DFT results

r²SCAN gives AuCa2(100) surface [Pnma, #62] (terminated by Ca over Ca) a specific surface energy of 0.64 J/m².

r²SCAN predicts that Hg2Sr(001) surface [Imma, #74] (terminated by 2 Hg over Sr) has a specific surface energy of 0.74 J/m².

r2SCAN+rVV10 predicts that bismuth oxyselenide(110) surface [C2/c, #15] (terminated by Se over Bi) has a specific surface energy of 0.35 J/m².

r2SCAN+rVV10 predicts that Ba4Bi2O(110) surface [I4mm, #107] (terminated by a half layer of Ba over Ba2Bi2O) has a specific surface energy of 0.57 J/m².